When RbGeBr$_{3}$ (rubidium germanium bromide) [R3m, no. 160] is calculated with r2SCAN+rVV10, the theoretical electronic band gap is 0.94 eV. When RbGeBr3 (perovskite) is measured, the band gap is 2.74 eV.

We ran PBE on the H–Si(O)(O)–S–Si–OH dimer under +0.5% strain and found that its combined strain and steric hindrance energy is 0.72 eV per dimer and its ionization energy E$_{I}$ is 4.78 eV.

We ran r²SCAN on Nd$_{2}$O$_{2}$(CN$_{2}$) (neodymium dioxymonocyanamide) [P6$_{3}$/mmc, no. 194] and found that its area-weighted mean surface energy from the Wulff construction is 0.88 J/m2, its Wulff area fraction of the main facet family is 59 %, its flatness of the minimum-surface-energy crystal shape is 1, its elongation of the Wulff shape is 1.44, its Wulff shape sphericity Ψ is 0.89 and its formation energy E$_{f}$ of 5 nm NPs is -2.168 eV per atom.

We ran r²SCAN on cubic calcium metasilicate perovskite [Pm$\bar{3}$m, no. 221] and found that its ion-clamped dielectric constant (r²SCAN) is 3.55.